Simulation summary

4H-SiC crystal grown at 2000 °C (anion share 1) with Al incorporated at 10^19.9 cm⁻³
functional: HSE06 defect energies in mass action
log10 of the holes per cm³: 18.78
log10 of the compensating charge per cm³: 16.55
supersaturation: -0.148 eV